HSE06 gives monoclinic Al2In2SnTe4 [C2, monoclinic] a calculated direct band gap of 1.80 eV.
HSE06+D3 gives GaSe [I4/mcm] a calculated direct band gap of 0.50 eV, a bandgap calculated with spin–orbit coupling (SOC) of 0.50 eV, a crystal density of 5.28 g/cm^3 and an energy relative to the most stable decomposition products of 141 meV/atom. Experiment gives GaSe (hexagonal (lamellar)) a density of 5.01 g/cm³. Experiment gives GaSe (phase not stated) a smallest direct gap of 2.0 eV (single crystal, 298 K, E0 reflection peak at zone centre, same for both polarizations) and a band gap of 2.05 eV (298 K).
HSE06 gives rhombohedral AgGa3Te5 [R3, rhombohedral] a calculated direct band gap of 1.59 eV.
HSEsol gives Nd3AlS6 [Cmc21] (remark: 4f levels left out) a calculated direct band gap of 2.85 eV and a bandgap calculated with spin–orbit coupling (SOC) of 2.84 eV.
r2SCAN+rVV10 gives trigonal Al3La3LiSe12Te2Y3 [P3, trigonal] a calculated direct band gap of 2.48 eV.
HSE06 predicts that orthorhombic IrPt2Se5Te [Pnma, orthorhombic] has a calculated direct band gap of 1.20 eV.
HSE06 gives tetragonal K2Sb6Sn2Zn3 [I-4, tetragonal] a calculated direct band gap of 0.83 eV.
HSE06 gives AgOCN [P21/m] a calculated direct band gap of 4.67 eV.
B3LYP gives monoclinic dilead silicate [P21/c, monoclinic] a calculated direct band gap of 4.68 eV, a bandgap calculated with spin–orbit coupling (SOC) of 4.12 eV, a crystal density of 7.23 g/cm^3 and an energy relative to the most stable decomposition products of 51 meV/atom. Experimentally, Pb2SiO4 (P2/m) has a density of 7600 kg/m³, or 7.6 g/cm³.
r2SCAN gives triclinic magnesium tungsten oxide [P-1, triclinic] a calculated direct band gap of 5.30 eV. Experiment gives MgWO4 (wolframite, P2/c) a band gap of 4.06 eV (direct, optical absorption).
HSE06 gives Sm6BeI12 [R-3] (remark: 4f levels left out) a calculated direct band gap of 0.81 eV.
HSE06 gives BeB2S4 [I-4] a calculated direct band gap of 3.31 eV.
HSE06 predicts that tetragonal xenon dihydride [I4/mmm, tetragonal] has a calculated direct band gap of 8.47 eV and a bandgap calculated with spin–orbit coupling (SOC) of 7.97 eV.
HSE06+D3 gives TaW2ReS8 [Cmcm] a calculated direct band gap of 1.84 eV and a crystal density of 8.11 g/cm^3.
HSE06 gives orthorhombic Hf3N8Zr3 [Pmmn, orthorhombic] a calculated direct band gap of 0.78 eV, a crystal density of 9.12 g/cm^3 and an energy relative to the most stable decomposition products of 30 meV/atom.
HSE06 predicts that monoclinic BiNaO2 [C2/c, monoclinic] has a calculated direct band gap of 2.00 eV.
r2SCAN+D4 gives GaGeSe [R-3m] a calculated direct band gap of 0.69 eV.
HSE06 predicts that monoclinic B4GeO8 [C2, monoclinic] has a calculated direct band gap of 7.56 eV and a bandgap calculated with spin–orbit coupling (SOC) of 7.54 eV.
HSEsol predicts that orthorhombic GeTe3Tl2 [Pnma, orthorhombic] has a calculated direct band gap of 0.85 eV, a crystal density of 7.59 g/cm^3 and an energy relative to the most stable decomposition products of -13 meV/atom. Experimentally, GeTe3Tl2 (orthorhombic) has a density of 7.61 g/cm³ (single crystal, calculated from lattice parameters, X-ray).
HSE06 gives orthorhombic BeO2Zn [Pna21, orthorhombic] a calculated direct band gap of 4.79 eV.
HSE06 predicts that orthorhombic F3RbSn [Pnma, orthorhombic] has a calculated direct band gap of 4.65 eV.
HSE06 predicts that tetragonal As4MgZn5 [I41cd, tetragonal] has a calculated direct band gap of 1.20 eV.
r2SCAN+U+rVV10 predicts that monoclinic F6MoNbO2 [C2, monoclinic] has a calculated direct band gap of 1.83 eV.
HSE06 predicts that orthorhombic CsDySb2Te5 [Pnma, orthorhombic] (remark: 4f levels left out) has a calculated direct band gap of 1.47 eV.